wurtzite GaN with Be on 25% of the cation sites and Zr on 25% of the cation sites, stress-free, one quasi-random Ga24Be12Zr12N48 cell by GGA-PBEsol (remark: not checked against measurements) → longitudinal sound speed along c at open circuit 6.94 km/s
wurtzite Al0.67Sc0.33N with Ca on 8.33% of the cation sites and Ti on 8.33% of the cation sites, stress-free, one quasi-random Al24Sc16Ti4Ca4N48 cell by r2SCAN meta-GGA → longitudinal sound speed along c at open circuit 8.09 km/s
wurtzite ZnO doped with Sc (12.5% of cation sites), charge-compensated by cation vacancies (6.25% of cation sites), zero pressure, one Zn39Sc6O48 SQS by r2SCAN meta-GGA (remark: not checked against measurements) → longitudinal sound speed along c at open circuit 5.76 km/s
wz-GaN:Zn,Hf with 8.33% Zn and 8.33% Hf as percentages of all cation sites, film orientation (0001), +2% biaxial strain, Ga40Zn4Hf4N48 simulation cell, one quasi-random structure by r2SCAN meta-GGA (remark: not checked against measurements) → longitudinal sound speed along c at open circuit 7.03 km/s